Computed values

According to HSE06 hybrid DFT, the 4-fold vacancy in polar HfO₂ (Δμ(O) = −4.13 eV) (remark: Fermi level 2 eV below the conduction edge) has a formation energy of 2.21 eV. According to HSE06 hybrid DFT, a 4-coordinated vacancy neighboring a pair of dopant atoms in Ti-doped ZrO₂ for Δμ(O) = −2.45 eV (remark: Fermi level 2 eV below the conduction edge) has a formation energy of 2.99 eV.